First-principles data

Task: estimate the r2SCAN result for the 121Sb nuclear gamma resonance (NGR) spectrum of Cu3MgSr2Sb4 (space group P-4m2).
Answer: ⟨δ⟩ relative to InSb 0.39 mm/s